First-principles data

clean (111) facet of Cu, bis(ethylcyclopentadienyl)ruthenium adsorbed on a full inhibitor layer of 3-hexyne (bound by hexyne → C6H9* + ½ H2; 2.7 per nm²), 1.48 nm² cell | r2SCAN+rVV10 | nearest-neighbor distance from the molecule's Ru to inhibitor H: 2.91 Å | z-position of the precursor Ru relative to the top heavy atom of the undisturbed layer: 2.3 Å | net molecular charge in the adsorbed state (Bader partitioning): 0.02 e